Computed values

With HSE06, we obtain for hexagonal Sc3CoGa3Ge2 (scandium cobalt gallium germanide) (P-62m) (under uniaxial strain of +1.5% in the [1-100] direction, other dimensions fixed) a density of states within about 0.2 eV of the Fermi level of 0.211 states/eV per atom, an energy relative to the unstrained cell of 2.193 meV/atom and a uniaxial stress, positive in tension of 2.760 GPa.